| crystal | space group | functional | longitudinal modulus, as AMSET was given it [GPa] |
|---|---|---|---|
| HgCd2Se2S | Cmc21 | strained cells' stresses (r²SCAN+rVV10) | 75 |
| Ga8SbAs7 | F-43m | strained cells' stresses (r²SCAN) | 129 |